First-principles data

## HfScAl3 (C2, No. 5)
r²SCAN results
density of states within about 0.4 eV of the Fermi level: 0.609 states/eV per atom

## RbLiSnF6 (P312, No. 149), (11-20) surface plane, 8.1 Å film
GGA-PBEsol results
ionization energy: 6.84 eV

## TiAu2 (I4/mmm, No. 139), (101) surface plane, 6.3 Å film
GGA-PBEsol results
density of states within about 0.2 eV of the Fermi level: 1.193 states/eV per atom
spin polarisation near the Fermi level: 14.91 %
largest spin moment on one atom: 0.320 μB

## titanium monosulphide (P63/mmc, No. 194), Br substitutional on S, 1 in 18
HSE results
density of states within about 0.4 eV of the Fermi level: 0.400 states/eV per atom

## La6PSb5 (C2/m, No. 12), Y substitutional on La (site 2 of 2), 1 in 18
r²SCAN results
density of states within about 0.4 eV of the Fermi level: 0.138 states/eV per atom

## Sr4Au3Bi (I4/mmm, No. 139), Ag substitutional on Au (site 1 of 2), 1 in 15
optB88-vdW results
density of states within about 0.4 eV of the Fermi level: 0.500 states/eV per atom

## TlTaSe3 (Pnma, No. 62), (010) surface plane, 5.4 Å film
GGA-PBEsol results
electron affinity: 4.93 eV

## silicon(IV) oxide (Pmma, No. 51), F substitutional on O (site 2 of 4), 1 in 24
GGA-PBEsol results
net spin moment of the cell: 1 μB